DFT results

Ni interstitial in hydrogenated amorphous silicon nitride (a-SiN:H, 20 at.% H), total charge -1, EF halfway between the band edges, sample mean over cells with the metal at each cell's lowest-energy site by PBEsol on r2SCAN geometries (remark: not checked against measurements; the glass is a bond-switching model; the guest binds to a flaw of the glass in some cells) → solution energy (against bulk Ni) 1.90 eV, solution energy (against a free Ni atom) -3.56 eV
zirconium nitride (space group Fm3̄m), Mo-on-Zr substitution (Mo_Zr), chemical-potential range limited by precipitation of the pure elements or by vacancies forming spontaneously, without other compounds as competing phases by optB86b-vdW on r2SCAN geometries (remark: not checked against measurements) → solution energy (Zr-rich, Mo from bulk Mo) 2.76 eV, solution energy (N-rich, Mo from bulk Mo) -0.05 eV
dinickel silicide (space group Pnma), C bound to the Ni vacancy, energetically most favorable Ni site, C adjacent to 3 Ni and 3 Si, including the cost of creating the vacancy, CH₄ as C source with H₂ as by-product, elemental Ni reference by r²SCAN (remark: not checked against measurements) → solution energy (without zero-point energy) 4.97 eV, solution energy (with zero-point energy) 4.40 eV
porous organosilicate glass (SiCOH) with two methyl groups to three Si (modelled as Si27C18O45H54), one Xe atom, at one cell's lowest site, centred 3.01 Å from the nearest atom of the undisturbed glass, closest contact Xe to H 3.25 Å by PBE0-D3(BJ) on r2SCAN+rVV10 geometries (remark: not checked against measurements; the glass is a bond-switching model) → solution energy (from the free gas, negative if bound) -0.28 eV
a-C:H network whose H atomic fraction is 36% (represented by C₉₆H₅₄), one H2O molecule, guest in the most stable position of one cell, its centre 2.59 Å from the nearest atom of the empty glass, nearest guest–host pair H–H at 2.25 Å by r2SCAN on r2SCAN+rVV10 geometries (remark: not checked against measurements; the glass is a bond-switching model; for the intact gas, which may also react with the glass) → solution energy (from the free gas, negative if bound) -0.34 eV
copper dialuminide (space group I4/mcm), C bound to the Al vacancy, C with 4 Al neighbors, incl. vacancy formation, μ_C from diamond, μ_Al from pure Al by r²SCAN (remark: not checked against measurements) → solution energy (without zero-point energy) 2.22 eV
NiAl (space group Pm-3m), interstitial C, most stable site, C taken from diamond by PBEsol on rescaled r2SCAN geometries (remark: not checked against measurements) → solution energy (without zero-point energy) 3.01 eV
amorphous SiCN:H dielectric whose H atomic fraction is 39% (represented by Si₃₆N₂₂C₂₈H₅₄), one NH3 molecule, min.-energy site, 1 cell, d(center–nearest atom) = 2.35 Å in pristine glass, min. contact d(N···H) = 2.24 Å by r2SCAN+rVV10 (remark: not checked against measurements; the glass is a bond-switching model) → solution energy (from the free gas, negative if bound) -0.45 eV, zero-point correction to the solution energy 0.04 eV
WSi2 (space group I4/mmm), interstitial Ru by PBEsol on r2SCAN geometries (remark: not checked against measurements; may not be converged with the cell's size) → solution energy (against bulk Ru) 5.37 eV
Ge interstitial in hydrogenated amorphous silicon nitride (a-SiN:H, 20 at.% H), total charge +1, EF halfway between the band edges, sample mean over cells with the metal at each cell's lowest-energy site by HSE06 on r2SCAN geometries (remark: not checked against measurements; the glass is a bond-switching model; the guest binds to a flaw of the glass in some cells) → solution energy (against a free Ge atom) -1.12 eV
cobalt aluminide (space group Pm3̄m), F bound to the Al vacancy, F coordinated by 4 Al and 1 Co, one Co displaced from its site onto the Al sublattice, vacancy formation energy included, F from HF with H₂ as by-product, removed Al referenced to elemental Al by r²SCAN (remark: not checked against measurements; run without spin, though r2SCAN would give the crystal moments; run without spin, though it lies lower with spin) → solution energy (without zero-point energy) 4.93 eV, solution energy (with zero-point energy) 4.85 eV
SiO₂ in the amorphous state, one Cl2 molecule, min.-energy site, 1 cell, d(center–nearest atom) = 3.09 Å in pristine glass, min. contact d(Cl···O) = 3.11 Å by PBE0-D3(BJ) on r2SCAN+rVV10 geometries (remark: not checked against measurements; a learned potential made the glass) → solution energy (from the free gas, negative if bound) -0.59 eV
zirconium diboride (space group P6/mmm), Al-on-B substitution (Al_B), chemical-potential range limited by precipitation of the pure elements or by vacancies forming spontaneously, without other compounds as competing phases by r²SCAN (remark: not checked against measurements; may not be converged with the cell's size) → solution energy (Zr-rich, Al from bulk Al) 1.76 eV, solution energy (B-rich, Al from bulk Al) 3.36 eV
dimolybdenum carbide (space group Pbcn), Ni-on-C substitution (Ni_C), chemical-potential range limited by precipitation of the pure elements or by vacancies forming spontaneously, without other compounds as competing phases by optB86b-vdW on r2SCAN geometries (remark: not checked against measurements) → solution energy (Mo-rich, Ni from bulk Ni) 3.24 eV, solution energy (C-rich, Ni from bulk Ni) 3.79 eV
K_i in amorphous WN, initial guess: largest voids, structure relaxed, mean across sites by RPBE on r2SCAN geometries (remark: not checked against measurements; a learned potential made the glass) → solution energy (against bulk K) 1.55 eV
nickel monosilicide (space group Pnma), Mo-on-Si substitution (Mo_Si), chemical-potential range limited by precipitation of the pure elements or by vacancies forming spontaneously, without other compounds as competing phases by r²SCAN (remark: not checked against measurements) → solution energy (Ni-rich, Mo from bulk Mo) 1.95 eV, solution energy (Si-rich, Mo from bulk Mo) 2.89 eV